Simulation summary

- NaTlPtO4 [Imma]: HSE06 hybrid DFT computed direct gap Eg^dir 2.28 eV, computed band gap including spin-orbit coupling 2.27 eV, computed direct band gap with SOC 2.27 eV
- Na3Pa2NpSe6 [C2/m]: HSE06 hybrid DFT computed direct gap Eg^dir 0.54 eV
- C4H16Fe3N4Se4 [C2/c]: HSE06 hybrid DFT computed direct gap Eg^dir 2.25 eV
- strontium platinum phosphide Sr3PtP2 [Pnma]: HSE06 hybrid DFT computed direct gap Eg^dir 0.60 eV, computed band gap including spin-orbit coupling 0.60 eV, computed direct band gap with SOC 0.63 eV
- C15H16N2O5 [P21]: HSE06 hybrid DFT computed direct gap Eg^dir 3.64 eV, computed band gap including spin-orbit coupling 3.64 eV
- francium thallium niobium oxide Fr2TlNbO4 [I-4]: HSE06 hybrid DFT computed direct gap Eg^dir 3.66 eV, computed band gap including spin-orbit coupling 3.38 eV, computed direct band gap with SOC 3.56 eV
- K3ClF6 [P21/c]: HSE06 hybrid DFT computed direct gap Eg^dir 4.81 eV, computed band gap including spin-orbit coupling 4.77 eV
- Na2Pd(SO4)2 [P-1]: HSE06 hybrid DFT computed direct gap Eg^dir 3.79 eV, computed band gap including spin-orbit coupling 3.76 eV
- Pb4SBr6 [Cm]: HSE06 hybrid DFT computed direct gap Eg^dir 3.01 eV, computed band gap including spin-orbit coupling 2.50 eV, computed direct band gap with SOC 2.62 eV
- strontium copper scandium telluride SrCuScTe3 [P2_1/m]: HSE06 hybrid DFT computed direct gap Eg^dir 0.84 eV, computed band gap including spin-orbit coupling 0.68 eV, computed direct band gap with SOC 0.68 eV
- C4H12O14P2Zn [P-1]: r2SCAN+rVV10 computed direct gap Eg^dir 5.17 eV
- rubidium zinc platinum oxide Rb2ZnPt2O6 [C2/m]: HSE06 hybrid DFT computed direct gap Eg^dir 3.70 eV, computed band gap including spin-orbit coupling 3.54 eV, computed direct band gap with SOC 3.68 eV
- potassium gallium hydride KGaH2 [Cmcm]: HSE06 hybrid DFT computed direct gap Eg^dir 1.80 eV, computed band gap including spin-orbit coupling 1.80 eV
- rubidium potassium cobalt oxide RbK2CoO4 [I-42m]: HSE06 hybrid DFT computed direct gap Eg^dir 2.40 eV
- strontium zirconium oxide SrZrO3 [Cmcm]: GW (G₀W₀@r2SCAN) computed direct gap Eg^dir 5.70 eV, renormalisation factor Z at the valence-band maximum 0.77, quasiparticle weight at the conduction band minimum 0.82, computed band gap including spin-orbit coupling 5.69 eV, computed direct band gap with SOC 5.69 eV
- rubidium strontium plutonium bromide Rb2SrPuBr8 [P2/m]: HSE06 hybrid DFT computed direct gap Eg^dir 1.62 eV